| Crystal | Space group | System | Method | Remark | Result |
|---|---|---|---|---|---|
| a-In–Ga–Zn–O with cation ratio In:Ga:Zn = 1:2:1 | - | O atom (bonded to 2 Ga and 1 Zn at 1.82 to 1.97 Å), quenched sample no. 4, free of defects | r2SCAN | such values missed their lab check; a learned potential made the glass | C_Q (e²qQ/h) of ¹⁷O 5.24 MHz; electric field gradient asymmetry parameter 0.52 |
| β-Si3N4(0001) with 6.0 F and 6.0 NH per nm² | - | recoil ejection of SiF from the surface, kick along the outward normal to the group SiF as a whole, which has 3 Si-N bonds to the surface and whose Si lies 1.28 Å below the highest atom, 1.50 nm² cell at 0 K, one trajectory after a recoil of 21.86 eV | r2SCAN molecular dynamics | - | upward displacement of the SiF after 5.73 fs 0.53 Å; upward displacement of the SiF after 11.63 fs 1.03 Å; upward displacement of the SiF after 19.05 fs 1.56 Å; upward displacement of the SiF after 27.44 fs 2.05 Å; upward displacement of the SiF after 37.19 fs 2.51 Å; upward displacement of the SiF after 52.19 fs 3.04 Å |
| a-InGaZnO4 (cooling rate 270 K/ps) | - | Ga atom (bonded to 4 O; 2.84 Å from the defect) at interstitial H (charge +1; as a hydroxyl; nearest metals In at 2.4 Å, In at 2.6 Å, Zn at 2.8 Å, Zn at 2.8 Å and Ga at 2.8 Å) | r2SCAN | such values missed their lab check; a learned potential made the glass | C_Q (e²qQ/h) of ⁷¹Ga 15.3 MHz; electric field gradient asymmetry parameter 0.83 |
| Gd-doped wurtzite Al0.83Sc0.17N with Gd on 4.17% of cation sites | - | zero stress, one Al38Sc8Gd2N48 special quasirandom structure (SQS) | r2SCAN+rVV10 | - | average Z*_Born(N) for directions perpendicular to c -2.69 e; average Born effective charge of N, ∥ c -2.82 e |
| stepped Si(001)-(2×1) with rebonded SB steps, H-terminated except at the reaction site | - | reaction Si2H6(g) → SiH3* + SiH3* (dissociative adsorption) at two neighbouring rebonded atoms at a step's foot (bare Ge and bare Ge), 4.73 nm² surface cell | transition-state theory on rev-vdW-DF2//r2SCAN+rVV10 | r2SCAN+rVV10 missed its lab check on barriers | lg(k/s⁻¹), adsorbed state → TS, at 800 °C 10.3; lg(k/s⁻¹), adsorbed state → TS, at 1000 °C 10.6 |
| monoclinic gallia | - | Ga-site Mg, charge state -1, on the octahedral gallium site | PBEsol | - | 5th to 6th shortest Mg–O interatomic distance 2.14 Å; radial spring constant between magnesium and the 5th to 6th closest oxygen atoms 1.3 eV/Å² |
| ordered In0.75Al0.25As | #215 | W interstitial, ordered alloy | HSE06 | a lower state may be missing; this method missed its lab check on levels | zero-phonon line (ZPL) for electron capture at q = +3 0.60 eV; relaxation energy for electron capture in charge state +3 0.38 eV |
| nickel monosilicide | #62 | P interstitial, most stable site, P takes a site of Ni and pushes that atom out, P next to 3 Ni and 4 Si, host Ni displaced off the lattice sites, P taken from PH3 with release of H2 | RPBE on rescaled r2SCAN geometries | not checked against measurements | heat of solution without zero-point correction 2.68 eV; impurity solution energy after r2SCAN zero-point correction 2.51 eV |
| amorphous ternary oxide containing indium and gallium in a mole ratio of 1 to 1 | - | In atom (bonded to 6 O; to 5 O without the defect; 3.12 Å from the defect) at interstitial H (charge -1; as H on metal; nearest metals Ga at 1.8 Å, In at 2.0 Å, In at 2.7 Å, In at 3.1 Å and In at 3.4 Å) | r2SCAN | such values missed their lab check, which had only other elements; a learned potential made the glass; usually not the lowest form at this charge; includes a lasting rearrangement of the glass | ¹¹⁵In quadrupole coupling C_Q (eQV_zz/h) -231 MHz; electric field gradient asymmetry parameter 0.65 |
| gas-phase reaction VOCl3 + NH3 → VOCl2(NH2) + HCl | - | - | PBE0-D3(BJ) | not checked against measurements | ΔrH(298 K) 27.1 kJ/mol; molar reaction entropy Δ_rS_m at 298 K and 1 bar 2 J/(mol K) |
| glassy HfSiO4 | - | reaction Hf-O + H2O → Hf-OH + H-O of one molecule with one Hf-O bond, one scissile bond of 2.1 Å selected for a low-lying transition state, with 5 O around the target Hf and 3 Hf around the leaving O, whose other bonds are at 97° and 108° to it | r2SCAN+rVV10 | a learned potential made the glass; the attacked bond doesn't fully break | zero-point energy correction to the transition-state energy relative to the free gas and the empty glass -0.02 eV; zero-point energy correction to the reaction energy (relative to the free gas and the empty glass) 0.08 eV |
| the reactant complex of the gas-phase silylation InF3 + Si2H6 → In(SiH3)F2 + SiH3F | - | singlet | PBE0-D3(BJ)//ωB97X-D3(BJ) | not checked against measurements | H_rel (298 K, separated reactants as zero) -38.0 kJ/mol |
| Σ3 (111) symmetric tilt grain boundary about the [1-10] axis in CsCl-type RuAl, with an interstitial C | - | number of solute atoms per unit GB area = 6.49 nm⁻² | r2SCAN | the solute's site lies off the boundary plane; the solute changed the boundary's structure | shortest C-Ru contact 1.97 Å; shortest C-Al contact 2.01 Å; carbon solute charge by Bader partitioning -1.51 e; expansion normal to the boundary relative to the clean boundary 0.39 Å |
| Cu/Cu(100), single adatom at a close-packed step with alternating Cu and Ge edge atoms | - | - | transition-state theory on RPBE with r2SCAN+rVV10's prefactor | the same calculation in r2SCAN+rVV10 missed its lab check on barriers; the added element's arrangement is assumed | hop-over (roll-over) step-descent rate per path at 25 °C 960 s⁻¹; hop-over (roll-over) step-descent rate per path at 100 °C 83000 s⁻¹; hop-over (roll-over) step-descent rate per path at 250 °C 1.3e+07 s⁻¹; hop-over (roll-over) step-descent rate per path at 400 °C 2.2e+08 s⁻¹ |
| a free-standing (110) film of 6 cation layers cut from tetragonal (P42/nmc) ZrO2 | - | indexed on a 3.6 × 3.6 × 5.2 Å cell, 1×2 cell, bare, held to its symmetry | r2SCAN on r2SCAN+rVV10 geometries | not checked against measurements; keeps its phase only while its symmetry is held | surface energy σ (mean of both faces) 1.8 J/m²; ΔE vs. bulk monoclinic (P21/c) 573.4 meV per cation; size of the vacuum-level shift from one face to the other 0.00 eV |
| disilicon dinitride oxide | - | N primary knock-on atom (PKA), sinoite structure, c < b < a, PKA bonded to 3 Si, 200-atom supercell, 0 K, recoil along [0.34 0.45 -1], 51° from the direction to a bonded neighbor, impact parameter 1.3 Å with the Si atom 1.1 Å ahead, single trajectory, PKA energy 17.2 eV | RPBE on r2SCAN geometries | not checked against measurements | E_stored (relaxed defect configuration) 9.04 eV |
| bixbyite In2O3 | Ia-3 | interstitial O next to interstitial O, charge -2, atom: O with 1 O at 1.50 Å and 2 In at 2.09 to 2.14 Å, part of the defect | r2SCAN | - | ground-state partial charge on oxygen from Bader analysis -0.72 e; Δq_Bader(O) relative to the pristine bulk 0.57 e |
| diamond (carbon) | - | Cu on a lattice site, charge 0, spin 3/2, about Td symmetry, nucleus: C with 4 C at 1.54 to 1.55 Å, 2.96 Å from the atom with the most spin, mean of 12 alike | HSE06 | - | ¹³C isotropic hyperfine parameter a_iso 2.30 MHz; anisotropic ¹³C HFC A_aniso (A∥ = A_iso + 2A_aniso) -0.39 MHz; N↑ − N↓ in the atom's Voronoi cell 0.011 electrons; local s-channel spin population (PAW-sphere projection) 0.001 electrons; l = 1 component of the spin population in the atom's PAW sphere 0.008 electrons |
| MgO | Fm-3m | Gd on Mg's site, with the pure elements as reservoirs | r2SCAN with HSE06 band edges | the guest's 4f shell is frozen; not checked against measurements | defect formation enthalpy with the Fermi energy at midgap 0.40 eV; stable charge state q at midgap E_F 1 e |
| Re5 cluster adsorbed on monolayer WSe2 | - | adsorbed without reacting with the surface | PBEsol | the same calculation in r2SCAN+rVV10 missed its lab check | energy of the heaped or upright form less the flat-lying form -2.16 eV |
| SiO2(101) (α-cristobalite) with 4.9 F nm⁻² | - | etch step (*O)2SiF2 + HF(g) + H2O(g) → (*O)SiF3 + *OH + H2O(g) (HF breaking the Si-O back bond, with H2O as the proton's relay; once the site has reacted with 1 HF), 1.63 nm² surface cell | r2SCAN+rVV10 | - | ΔE_ZPE for the barrier measured from the adsorbed state -0.01 eV; zero-point vibrational energy correction to the TS energy, with separated reactants as the zero of energy 0.16 eV; ΔZPE for co-adsorbing both reactant molecules prior to reaction 0.17 eV; zero-point energy correction to the reaction energy, from separated reactants to separated products 0.10 eV |
| a-In–Ga–Zn–O with cation ratio In:Ga:Zn = 5:1:6 | - | Ga atom (neighbours O at 1.86, 1.86 and 1.87 Å; H at 1.59 Å; nearest metal In at 3.06 Å; 1.59 Å from the defect) at an O vacancy holding one H (charge -1; as H on metal; the missing O was bonded to 1 In, 1 Ga and 1 Zn; nearest metals Ga at 1.6 Å, In at 2.2 Å, Zn at 2.9 Å, In at 3.3 Å and In at 3.5 Å) | LAK on r2SCAN geometries | such values missed their lab check; a learned potential made the glass; it may ionize in a larger cell; metals trap two of the electrons, and in HSE06 such forms are almost never as stable as charge +1 | C_Q (e²qQ/h) of ⁷¹Ga -15.3 MHz; electric field gradient asymmetry parameter 0.60 |
| a free-standing (100) film of 6 cation layers cut from polar orthorhombic (Pca21) HfO2 | - | polar axis c, 1×2 cell, bare, doped with 2 Al for Hf and 1 O vacancy per 51 Å² cell, dopants in the outermost cation layer | LDA on r2SCAN+rVV10 geometries | the same calculation in r2SCAN+rVV10 missed its lab check; the doped film is only metastable; the doped film is only metastable with the dopants in the middle | solute segregation energy E_segr from the film's mid-thickness (negative for favourable segregation) -1.337 eV per Al |
| the gas-phase ligand exchange WF6 + AlCl3 → WClF5 + AlCl2F | - | - | ωB97X-D3(BJ) | - | length of the new tungsten–chlorine bond in the first reaction product 2.26 Å; Mayer bond index for the W-Cl bond formed in the first product 1.21; q_W (Hirshfeld, product 1) 0.91 e; Al-F bond length in the second product (bond formed by the reaction) 1.64 Å; MBO of the newly formed Al–F bond in product 2 1.15; Al Hirshfeld charge (product 2) 0.64 e |